Computed values

Q: What does HSE06 give for a substitutional N impurity at the O site in alpha-alumina (charge +2, spin 1/2, about C1 symmetry, nucleus: Al with 5 O at 1.85 to 1.99 Å and 1 N at 1.96 Å, 1.96 Å from the atom with the most spin)?
A: The quadrupole coupling constant C$_Q$(²⁷Al) is 4.33 MHz, the η$_{EFG}$ is 0.75, the N↑ − N↓ in the atom's Voronoi cell is -0.004 electrons, the site-projected net spin of s character (PAW sphere) is -0.002 electrons and the site-projected net spin of p character (PAW sphere) is -0.004 electrons.